| Crystal | Space group | Case | Functional | Remark | Result |
|---|---|---|---|---|---|
| L12 PdCu3 | Pm-3m | Bi_{Pd} center, 1 out of 8 | HSE12s | - | density of states N(E) averaged over approximately E_F ± 0.4 eV 0.208 states/eV per atom |
| CoPdNi3 | R3m | (11-20) surface, 5.1 Å film | LDA | - | total magnetic moment per atom 0.85 Bohr magnetons per atom |
| HfTi2Al4 (101) surface | I4/mmm | film thickness 8.3 Å | HSE06 | doubtful: it includes the strain energy of another functional's geometry | γ_surf 1.86 J/m² |
| ordered CdHgSi0.5Ge0.5Se4 | C2 | - | MACE-MPA-0 (machine-learned potential) | - | enthalpy of formation -0.39 eV atom⁻¹ |